{"compound": "monoclinic HfO2", "space_group": "P21/c, No. 14", "system": "v_O–C_O center, on the O site with 4 Hf neighbours at a mean 2.20 Å and the O site with 3 Hf neighbours at a mean 2.08 Å, net spin 1 μB at charge +1 and 0 μB at charge 0", "method": "HISS", "remark": "one charge is never the lowest (negative U); the host also self-traps holes; such values missed their lab check", "luminescence band width at 0 K for capture of a hole by the defect with charge 0 [eV]": 0.49}
{"compound": "AlN", "system": "As_N defect, net spin 2 μB at charge +2 and 1 μB at charge +1", "method": "HSE06", "remark": "the spin is unsure; such values missed their lab check", "luminescence band width at 0 K for capture of an electron by the defect with charge +2 [eV]": 0.50}
{"compound": "diamond cubic Si", "space_group": "Fd-3m", "system": "Bi on Si's site next to S on Si's site, net spin 0 μB at charge +1 and 1 μB at charge 0", "method": "DD-r²SCAN", "remark": "it has rearranged away from the named sites; such values missed their lab check", "luminescence band width at 0 K for capture of an electron by the defect with charge +1 [eV]": 0.07, "luminescence band width at 0 K for capture of a hole by the defect with charge 0 [eV]": 0.09}
{"compound": "4H-SiC", "space_group": "P63mc", "system": "Mg on Si's site next to a vacancy of Si, on the quasi-cubic site of Si and the quasi-cubic site of Si, net spin 0 μB at charge 0 and 1 μB at charge -1, in a metastable form at charge 0", "method": "DD-r²SCAN", "remark": "the same atoms are lower as another defect; may be a broken-symmetry spin state; such values missed their lab check", "luminescence band width at 0 K for capture of an electron by the defect with charge 0 [eV]": 0.41, "luminescence band width at 0 K for capture of a hole by the defect with charge -1 [eV]": 0.33}
{"compound": "GaN", "system": "Mn_Ga–Ge_Ga center, net spin 3 μB at charge +2 and 4 μB at charge +1", "method": "DD-r²SCAN", "remark": "the pair isn't bound at some charges; such values missed their lab check", "luminescence band width at 0 K for capture of an electron by the defect with charge +2 [eV]": 0.50}
{"compound": "alpha-quartz SiO2", "space_group": "P3221", "system": "C on Si's site next to F on O's site, net spin 1 μB at charge 0 and 0 μB at charge -1, in a metastable form at charge -1", "method": "DD-r²SCAN", "remark": "it has rearranged away from the named sites; such values missed their lab check", "luminescence band width at 0 K for capture of a hole by the defect with charge -1 [eV]": 0.85}